First-principles data

Compound; Space group; Method; Bader volume averaged over Ba sites [Å3]; Bader volume averaged over Pd sites [Å3]; Bader volume averaged over Sn sites [Å3]
Ba2Pd3Sn; #166; DFT (r2SCAN); 24.6; 23.2; 24.2